Computed values

We ran r²SCAN on W substituting for Co at the Σ3 (112)[1-10] symmetric tilt grain boundary in fluorite CoSi2 (most stable site, one solute atom per 1.04 nm²) and found that its nearest Si neighbour distance from the W solute is 2.46 Å, its nearest Co neighbour distance from the W solute is 3.29 Å, its net Bader charge of the W solute is -0.10 e, its Hirshfeld-projected local moment on the W impurity atom is 0.00 μ_B and its Voronoi cell volume of the W solute is 14.9 Å³.